DFT results

r2SCAN gives Be8CoAl8Si7N24 (P1) a shear modulus of 149 GPa and a Young's modulus of 365 GPa.

r2SCAN predicts that ScPt8 (I4/mmm) has a shear modulus of 88 GPa and a Young's modulus of 236 GPa.